Calculated properties

* bare copper(111), RuO4 adsorbed on a full inhibitor layer of 3-hexyne (bound by hexyne → C6H9* + ½ H2; 2.7 per nm²), 1.48 nm² supercell, gas pressure 10 Pa: transition-state theory on r2SCAN+rVV10 (remark: not checked against measurements; the inhibitors move aside, over an unknown barrier; with estimated vibrations) log10(θ) at adsorption-desorption equilibrium for the intact molecule, 250 °C, reactions ignored 0.0
* free-standing monolayer 2H-MoTe₂ with Mo replacing Te next to a vacancy of Te in the opposite Te plane: rev-vdW-DF2 (remark: not checked against measurements) formation energy when neutral (from bcc Mo and solid Te) 5.58 eV, formation energy at q = 0 under molybdenum-rich conditions 5.04 eV, formation energy at q = 0 under tellurium-rich conditions 6.11 eV